{"formula": "Y2MgSe4", "sg": "Fd-3m", "xc": "r2SCAN meta-GGA", "density [g/cm³]": 4.37, "energy above competing phases [meV/atom]": 2, "cohesive energy [eV/atom]": 4.85}
{"formula": "Mg3Cd3Zn2S8", "sg": "R3m", "xc": "r2SCAN+rVV10", "density [g/cm³]": 3.66, "energy above competing phases [meV/atom]": 37, "cohesive energy [eV/atom]": 3.48}
{"formula": "ScHfO3F", "sg": "P2_1/c", "xc": "r2SCAN meta-GGA", "density [g/cm³]": 7.01, "energy above competing phases [meV/atom]": 2, "cohesive energy [eV/atom]": 7.24}
{"formula": "CuNi9O10", "sg": "P-1", "xc": "r2SCAN+U", "density [g/cm³]": 6.80, "energy above competing phases [meV/atom]": 26}
{"formula": "Ca3PbS4", "sg": "C2/m", "xc": "r2SCAN meta-GGA", "density [g/cm³]": 3.93, "energy above competing phases [meV/atom]": 16, "cohesive energy [eV/atom]": 4.60}
{"formula": "YMnWO6", "sg": "Pna2_1", "xc": "r2SCAN meta-GGA", "density [g/cm³]": 6.78, "energy above competing phases [meV/atom]": 6, "cohesive energy [eV/atom]": 6.37}
{"formula": "NbWO5", "sg": "C2/c", "xc": "r2SCAN+U", "density [g/cm³]": 6.91, "energy above competing phases [meV/atom]": 32}
{"formula": "BaCaPd4Si4", "sg": "C2", "xc": "r2SCAN meta-GGA", "density [g/cm³]": 5.69, "energy above competing phases [meV/atom]": 77, "cohesive energy [eV/atom]": 4.63, "states at Fermi level [per eV per atom]": 0.28}
{"formula": "LiHf3N4", "sg": "R-3m", "xc": "r2SCAN meta-GGA", "density [g/cm³]": 10.76, "energy above competing phases [meV/atom]": 80, "cohesive energy [eV/atom]": 6.72, "states at Fermi level [per eV per atom]": 0.14}
{"formula": "Hg4(HF)(OH)4F4", "sg": "P2_1", "xc": "r2SCAN+rVV10", "density [g/cm³]": 7.35, "energy above competing phases [meV/atom]": 23, "cohesive energy [eV/atom]": 2.90}
{"formula": "Sr7CuPd8F48", "sg": "P1", "xc": "r2SCAN meta-GGA", "density [g/cm³]": 4.38, "energy above competing phases [meV/atom]": 31, "cohesive energy [eV/atom]": 3.83}
{"formula": "LiMgAs", "sg": "F-43m", "xc": "r2SCAN+rVV10", "density [g/cm³]": 3.03, "energy above competing phases [meV/atom]": -90, "cohesive energy [eV/atom]": 3.05}
{"formula": "MgZn2As2", "sg": "P-3m1", "xc": "r2SCAN meta-GGA", "density [g/cm³]": 5.33, "energy above competing phases [meV/atom]": -20, "cohesive energy [eV/atom]": 2.51}
{"formula": "AlReO4", "sg": "P2/c", "xc": "r2SCAN meta-GGA", "density [g/cm³]": 8.06, "energy above competing phases [meV/atom]": 75, "cohesive energy [eV/atom]": 6.05}
{"formula": "Zn3B7As2N7", "sg": "P3", "xc": "r2SCAN meta-GGA", "density [g/cm³]": 2.34, "energy above competing phases [meV/atom]": 93, "cohesive energy [eV/atom]": 5.56}
{"formula": "iron microcline (KFeSi3O8)", "xc": "r2SCAN+U", "density [g/cm³]": 2.70, "energy above competing phases [meV/atom]": -20, "experiment": "density = 2.727 g/cm³ (Fe-microcline, 298 K, X-ray diffraction)"}